DFT results

## amorphous Ga-Zn-O with Ga:Zn = 2:1, O atom (of those within 4 Å) whose 1s level changes most at an O vacancy (charge +2)
r²SCAN with a full core hole results
remark: such values missed their lab check; a learned potential made the glass; some sites include a lasting rearrangement of the glass
1σ scatter of the O K-edge XAS center-of-gravity shift over 34 sites: 0.32 eV
first-moment (centroid) shift ΔE of the O K-edge absorption versus the same atom in the defect-free host, mean for the 14 sites coordinated to 2 Ga and 1 Zn: -0.07 eV
first-moment (centroid) shift ΔE of the O K-edge absorption versus the same atom in the defect-free host, mean for the 3 sites coordinated to 2 Ga and 2 Zn: -0.12 eV
mean change in the first moment of the O K-edge absorption spectrum of each atom on introducing the defect, over the 9 O atoms bonded to 3 Ga: -0.24 eV
first-moment (centroid) shift ΔE of the O K-edge absorption versus the same atom in the defect-free host, mean for the 3 sites coordinated to 3 Ga and 1 Zn: 0.06 eV
first-moment (centroid) shift ΔE of the O K-edge absorption versus the same atom in the defect-free host, mean for the 3 sites coordinated to 1 Ga and 3 Zn: -0.51 eV

## amorphous In-Zn oxide (In:Zn = 1:1), O atom (of those within 4 Å) whose 1s level changes most at an O vacancy (charge 0)
LAK with a full core hole on r²SCAN geometries results
remark: such values missed their lab check; a learned potential made the glass; some sites may ionize in a larger cell; some sites aren't minima in HSE06; some sites include a lasting rearrangement of the glass
1σ scatter of the O K-edge XAS center-of-gravity shift over 25 sites: 0.16 eV
first-moment (centroid) shift ΔE of the O K-edge absorption versus the same atom in the defect-free host, mean for the 10 sites coordinated to 2 In and 2 Zn: -0.10 eV
first-moment (centroid) shift ΔE of the O K-edge absorption versus the same atom in the defect-free host, mean for the 3 sites coordinated to 3 In and 1 Zn: 0.06 eV
first-moment (centroid) shift ΔE of the O K-edge absorption versus the same atom in the defect-free host, mean for the 7 sites coordinated to 1 In and 3 Zn: -0.08 eV